We ran DFT-HSE06 on ZrScMg [I4mm, no. 107] and found that its DOS within ~0.2 eV of EF is 0.426 states/eV per atom and its avg. Fermi velocity vF is 4.440 10⁵ m/s.

When AlGaFe [I4mm, no. 107] (P = 2 GPa) is calculated with DFT-r2SCAN, the average volume per atom is 12.3 Å³/atom.

When TaLaO4 [Pbca, no. 61] (biaxial ε∥ = +2.4%, (001) plane) is calculated with DFT-PBEsol, the calculated bandgap energy is 2.78 eV.

When TiCaF5 [Immm, no. 71] is calculated with SevenNet-0 (machine-learned potential) (remark: not the ground state), the highest Gamma-point phonon wavenumber of the calculated cell is 559.5 cm^-1.

We ran DFT-r2SCAN on ZnPbSe2 [Pmc2_1, no. 26] and found that its absorption edge at α = 10 μm⁻¹ is 2.621 eV, its reflectivity at 589 nm is 27.44 %, its refractive index at a wavelength of 589 nm is 3.200, its extinction coefficient κ (λ = 589 nm) is 0.025, its refractive index at a wavelength of 193 nm is 1.589 and its extinction coefficient κ (λ = 193 nm) is 1.630.

We ran DFT-PBEsol on AuLiNaF6 [P-31c, no. 163] and found that its calculated bandgap energy is 0.00 eV.

We ran DFT-r2SCAN on Hf2O [P-3m1, no. 164] and found that its Debye temperature derived from elastic moduli is 386.5 K.

We ran DFT-r2SCAN on In3AuPd [P2/m, no. 10] and found that its DOS within ~0.2 eV of EF is 0.272 states/eV per atom.

When TiSiC2 [R3m] is calculated with r²SCAN+rVV10, the theoretical density is 3.838 g/cm3, the nearest-neighbor distance averaged over all atoms is 1.839 Å, the a-axis length is 2.811 Å, the unit cell dimension c is 37.92 Å and the mean first-shell distance ⟨R⟩ for the Ti site is 2.313 Å.

We ran DFT-PBEsol on Sc2LuLaSe6 [P3m1, no. 156] (uniaxial strain ε = -3% along [1-100]) and found that its orientationally averaged effective hole mass (harmonic average) is 0.291 m_0, its energy relative to the unstrained structure is -0.813 meV per atom and its uniaxial normal stress (compression negative) is 0.161 GPa.

When Li5PSe [P4/mmm, no. 123] is calculated with DFT (LDA), the average volume per atom is 14.4 Å³/atom.

We ran DFT-r2SCAN on Nb2NiBa3O9 [P-3m1, no. 164] (uniaxial strain ε = -0.75% along [11-20]) and found that its calculated bandgap energy is 2.86 eV.

When FeUAs2 [P4/nmm, no. 129] is calculated with PBEsol+SOC (remark: doubtful), the DOS within ~0.2 eV of EF is 1.465 states/eV per atom and the largest on-site spin moment is 0.049 μ_B.

We ran DFT-PBEsol on TlMgO6Br [P-31m, no. 162] and found that its average volume per atom is 12.6 Å³/atom.

We ran PBEsol+SOC on PtCa2 [Fm-3m, no. 225] and found that its DOS within ~0.2 eV of EF is 0.243 states/eV per atom.

We ran DFT-r2SCAN on ScLaOSe2 [P4/nmm, no. 129] (lattice parameters set to LaInOSe2 values) and found that its orientationally averaged effective hole mass (harmonic average) is 0.607 m_0.